r2SCAN meta-GGA run on tetragonal Mg-Zn compound Mg4Zn3 (I4/mmm, no. 139) finished: abs. cross section per particle volume (small sphere in water, 400–700 nm) = 4.9 μm²/μm³, abs. cross section per particle volume (small sphere in water, 700–1350 nm) = 1.5 μm²/μm³
r2SCAN meta-GGA run on orthorhombic Pt-Zn compound PtZn2 (Cmcm, no. 63) finished: abs. cross section per particle volume (small sphere in water, 400–700 nm) = 20 μm²/μm³, abs. cross section per particle volume (small sphere in water, 700–1350 nm) = 5.2 μm²/μm³
r2SCAN meta-GGA run on cubic Sr-Ni-In compound Sr3Ni4In4 (I-43m, no. 217) finished: abs. cross section per particle volume (small sphere in water, 400–700 nm) = 24 μm²/μm³, abs. cross section per particle volume (small sphere in water, 700–1350 nm) = 7.7 μm²/μm³
r2SCAN meta-GGA run on tetragonal HfTiAs (hafnium titanium arsenide) (P4/nmm, no. 129) finished: abs. cross section per particle volume (small sphere in water, 400–700 nm) = 14 μm²/μm³, abs. cross section per particle volume (small sphere in water, 700–1350 nm) = 5.5 μm²/μm³
r2SCAN meta-GGA run on orthorhombic La-Pd compound La3Pd5 (Cmcm, no. 63) finished: abs. cross section per particle volume (small sphere in water, 400–700 nm) = 14 μm²/μm³, abs. cross section per particle volume (small sphere in water, 700–1350 nm) = 7.0 μm²/μm³
r2SCAN meta-GGA run on hexagonal ZrPtP (zirconium platinum phosphide) (P-6m2, no. 187) finished: abs. cross section per particle volume (small sphere in water, 400–700 nm) = 11 μm²/μm³, abs. cross section per particle volume (small sphere in water, 700–1350 nm) = 5.6 μm²/μm³
r2SCAN meta-GGA run on monoclinic Bi5Rh2O12 (bismuth rhodium oxide) (C2/m, no. 12) finished: abs. cross section per particle volume (small sphere in water, 400–700 nm) = 5.8 μm²/μm³, abs. cross section per particle volume (small sphere in water, 700–1350 nm) = 12 μm²/μm³
r2SCAN meta-GGA run on Ba2Sr3InAl5 (P-6m2) finished: abs. cross section per particle volume (small sphere in water, 400–700 nm) = 18 μm²/μm³, abs. cross section per particle volume (small sphere in water, 700–1350 nm) = 6.6 μm²/μm³
r2SCAN+U run on cubic Sr4ZnFe3O12 (strontium zinc iron oxide) (Im-3m, no. 229) finished: abs. cross section per particle volume (small sphere in water, 400–700 nm) = 19 μm²/μm³, abs. cross section per particle volume (small sphere in water, 700–1350 nm) = 14 μm²/μm³
r2SCAN meta-GGA run on orthorhombic Pd8Sn2S (palladium tin sulfide) (Immm, no. 71) finished: abs. cross section per particle volume (small sphere in water, 400–700 nm) = 20 μm²/μm³, abs. cross section per particle volume (small sphere in water, 700–1350 nm) = 5.3 μm²/μm³
r2SCAN+U run on Mn2FeF8 (I-42m) finished: abs. cross section per particle volume (small sphere in water, 400–700 nm) = 8.3 μm²/μm³, abs. cross section per particle volume (small sphere in water, 700–1350 nm) = 7.5 μm²/μm³
r2SCAN meta-GGA run on La3Rh2Cu4 (C2/m) finished: abs. cross section per particle volume (small sphere in water, 400–700 nm) = 14 μm²/μm³, abs. cross section per particle volume (small sphere in water, 700–1350 nm) = 5.5 μm²/μm³
r2SCAN meta-GGA run on tetragonal Pd-Ag-Au compound PdAg12Au3 (P4/mmm, no. 123) finished: abs. cross section per particle volume (small sphere in water, 400–700 nm) = 40 μm²/μm³, abs. cross section per particle volume (small sphere in water, 700–1350 nm) = 0.91 μm²/μm³
r2SCAN meta-GGA run on cubic V-Co compound V3Co (Pm-3n, no. 223) finished: abs. cross section per particle volume (small sphere in water, 400–700 nm) = 9.5 μm²/μm³, abs. cross section per particle volume (small sphere in water, 700–1350 nm) = 2.3 μm²/μm³
r2SCAN meta-GGA run on Sc5S7 (C2/m) finished: abs. cross section per particle volume (small sphere in water, 400–700 nm) = 2.2 μm²/μm³, abs. cross section per particle volume (small sphere in water, 700–1350 nm) = 6.6 μm²/μm³
r2SCAN meta-GGA run on orthorhombic Y-Cu-Ag compound Y6Cu5Ag (Cmmm, no. 65) finished: abs. cross section per particle volume (small sphere in water, 400–700 nm) = 31 μm²/μm³, abs. cross section per particle volume (small sphere in water, 700–1350 nm) = 6.4 μm²/μm³